Computed values

[DFT (r2SCAN)] Cu3Te2 (space group #63), lattice parameters set to Pd3Te2 values: average nearest-neighbor distance ⟨dNN⟩ = 2.645 Å, mean radius of the first coordination shell around the copper site = 2.905 Å
[mBJ] Y3Ta2N5O2 (space group #139), P = 15 GPa (remark: doubtful): mh* (harmonic average over directions) = 0.937 m_e
[EAM (force field)] Ti4MoPt3 (space group P4/mmm) (remark: doubtful: it relaxed to a cell whose proportions differ from the given one's by over 8%): volume per atom = 17 Å3/atom
[revM06] rock-salt YN (space group Fm-3m), +1.6% biaxial strain in the (110) plane: computed VBM–CBM gap = 2.7 eV [experiment: unstrained YN (Fm-3m): band gap = 1.5 eV]
[SCAN] Ni3Ti-type TiPt3: near-Fermi-level density of states (DOS, window half-width ≈ 0.4 eV) = 0.517 states/eV per atom
[r2SCAN-L] Ir2Co7Ni (space group P3m1), at 20 GPa: near-Fermi-level density of states (DOS, window half-width ≈ 0.2 eV) = 0.930 states/eV per atom, spin polarisation near the Fermi level = -21.23 %, largest atomic spin magnetic moment = 1.701 Bohr magnetons
[DFT (r2SCAN)] Hf2CrMn3 (space group R-3m), +1.2% biaxial strain in the (10-10) plane (remark: doubtful): near-Fermi-level density of states (DOS, window half-width ≈ 0.2 eV) = 0.517 states/eV per atom, spin polarisation near the Fermi level = 34.42 %, largest atomic spin magnetic moment = 2.240 Bohr magnetons
[DFT (r2SCAN)] Sc3RuCoGa4 (space group #174), -2.4% (0001) biaxial strain: (0001) out-of-plane strain = 3.075 %
[DFT (LDA)] C4H4O2 (space group #2), P = 2 GPa (remark: doubtful): electron effective mass = 2.73 m_e
[MS2] AuCuSb (space group F-43m): volume per atom = 20 Å3/atom
[DFT (r2SCAN)] NiNb4 (space group #12): ⟨dNN⟩ (Ni site, 8-fold coordination) = 2.765 Å
[hybrid DFT (HSE06)] CsAlS2 (space group C2/c), -0.75% uniaxial strain along [010]: lattice parameter along the a axis = 7.663 Å, lattice parameter b = 12.35 Å, c = 5.793 Å, mass per unit volume = 2.926 g cm⁻³, average nearest-neighbor distance ⟨dNN⟩ = 2.613 Å, distance from cesium to the closest atom in its first coordination shell = 3.694 Å
[hybrid DFT (HSE06)] Mg3MoN4 (space group #31), +1.5% (010) biaxial strain: computed VBM–CBM gap = 4.3 eV
[DFT (LDA)] SrPd2GeP (space group #107) (remark: doubtful: it includes the strain energy of another functional's geometry): formation enthalpy = -0.8 eV atom⁻¹
[r2SCAN+D3(BJ)] W3Se3S2Te (space group #8), +4.5% shear deformation between [100] and [010]: absorption edge at α = 10 μm⁻¹ = 1.819 eV, R at 589 nm = 39.82 %, real part of the complex refractive index at 589 nm = 4.345, 589 nm extinction coefficient = 0.560, real part of the complex refractive index at 193 nm = 2.020, 193 nm extinction coefficient = 2.304
[DFT (r2SCAN)] Ba2InMnO5 (space group #46): largest atomic spin magnetic moment = 3.760 Bohr magnetons
[DFT (PBEsol)] Ag3C (space group P6322): lowest optical-branch frequency at the BZ center (negative for an imaginary mode) = 53.23 cm⁻¹, R at 589 nm = 49.93 %, real part of the complex refractive index at 589 nm = 2.702, 589 nm extinction coefficient = 2.807, real part of the complex refractive index at 193 nm = 1.426, 193 nm extinction coefficient = 1.466
[DFT (PBEsol)] Cr3Hf2Ta3C8 (space group #10), +1.5% [001] uniaxial strain: lattice parameter along the a axis = 5.350 Å, lattice parameter b = 3.108 Å, c = 10.16 Å, mass per unit volume = 11.51 g cm⁻³, average nearest-neighbor distance ⟨dNN⟩ = 2.139 Å, distance from tantalum to the closest atom in its first coordination shell = 2.194 Å
[DFT (LDA)] BeTe (space group F-43m), +0.8% biaxial strain in the (111) plane: electron effective mass = 0.35 m_e
[DFT (PBEsol)] Sr4TiGeO8 (space group #65), lattice parameters set to Sr4SiGeO8 values (remark: doubtful): electron effective mass = 1.43 m_e
[DFT (LDA)] Bi2ScSbTe6 (space group #6): formation enthalpy = -0.4 eV atom⁻¹
[SCAN+rVV10] ScBiTe (space group P4/nmm): computed VBM–CBM gap = 0.0 eV
[WC] Ti3Ga (space group #139), +1% (001) biaxial strain: near-Fermi-level density of states (DOS, window half-width ≈ 0.2 eV) = 0.977 states/eV per atom, mean carrier speed at the Fermi energy = 2.440 10⁵ m/s
[SevenNet-l3i5 (machine-learned potential)] ordered Mg3Si0.5Ge1.5 (space group #74): bulk modulus B0 = 52 GPa